At the PBE0 level, MgTiTeO6 (P312) shows a net moment of 0.0 μB per atom.
According to r2SCAN meta-GGA, Li1 Mg3 Pd8 Sn4 (Pm3̄m, #221) has a net moment of 0.0 μB per atom.
According to r2SCAN+rVV10, C3 Hf4 In2 Sb2 (P3̄m1, #164) has a net moment of 0.0 μB per atom.
At the r2SCAN meta-GGA level, H1 Ni1 Pd2 Y7 (Cmc2₁, #36) shows a net moment of 0.3 μB per atom.